MoWSe2Te2 [Cm, monoclinic], nanosheet, 2 layers; HSE06+D3; average nearest-neighbor distance ⟨dNN⟩ 2.573 Å; thickness d from the bottommost to the topmost atom 10.60 Å; mean spacing of neighbouring layers 6.960 Å
(0 1 0) Ba2GeBi2 surface [C2/m, monoclinic], 4.6 Å film; DFT-r2SCAN; average nearest-neighbor distance ⟨dNN⟩ 3.048 Å; slab thickness d between the centres of the outermost atoms 3.363 Å; minimum interatomic distance 2.816 Å
VOF [Pnma], (100) surface, 10.5 Å film; DFT-HSE06; average nearest-neighbor distance ⟨dNN⟩ 2.017 Å; slab thickness d between the centres of the outermost atoms 9.268 Å; minimum interatomic distance 1.949 Å
U2N2Te [I4/mmm], (101) surface, 3.7 Å film; DFT-PBEsol; average nearest-neighbor distance ⟨dNN⟩ 2.305 Å; slab thickness d between the centres of the outermost atoms 1.938 Å; minimum interatomic distance 2.124 Å
(0 1 0) AlAg2Mn2S6 surface [C2/m, monoclinic], 15.2 Å film; DFT-PBEsol; average nearest-neighbor distance ⟨dNN⟩ 2.291 Å; slab thickness d between the centres of the outermost atoms 13.72 Å; minimum interatomic distance 2.203 Å
(1 0 0) Zn3Hg2Se5 surface [Imm2, orthorhombic], 4.1 Å film; DFT-HSE06; average nearest-neighbor distance ⟨dNN⟩ 2.429 Å; slab thickness d between the centres of the outermost atoms 2.911 Å; minimum interatomic distance 2.382 Å
(10-10) CuAu3 surface [R-3m, rhombohedral], 8.2 Å film; DFT-r2SCAN; average nearest-neighbor distance ⟨dNN⟩ 2.650 Å; slab thickness d between the centres of the outermost atoms 7.809 Å; minimum interatomic distance 2.464 Å
CsF2, slab model of the (001) surface, about 11 Å thick, with Cl for the outermost F; DFT-PBEsol; average nearest-neighbor distance ⟨dNN⟩ 2.414 Å; thickness d from the bottommost to the topmost atom 11.99 Å
(1 0 0) SnAg2LaGe surface [I4mm, tetragonal], 6.6 Å film; DFT-r2SCAN; average nearest-neighbor distance ⟨dNN⟩ 2.740 Å; slab thickness d between the centres of the outermost atoms 5.348 Å; minimum interatomic distance 2.586 Å
(0001) Mo5Ta2 surface [R-3m, rhombohedral], 6.4 Å film; DFT-r2SCAN; average nearest-neighbor distance ⟨dNN⟩ 2.641 Å; slab thickness d between the centres of the outermost atoms 5.074 Å; minimum interatomic distance 2.537 Å
(1 1 0) half-Heusler RuZrSb surface, 19.9 Å film; DFT-r2SCAN; average nearest-neighbor distance ⟨dNN⟩ 2.669 Å; slab thickness d between the centres of the outermost atoms 17.87 Å; minimum interatomic distance 2.526 Å
Cu2In2Sb [C2/m], (100) surface, 12.8 Å film; DFT-PBEsol; average nearest-neighbor distance ⟨dNN⟩ 2.626 Å; slab thickness d between the centres of the outermost atoms 11.38 Å; minimum interatomic distance 2.361 Å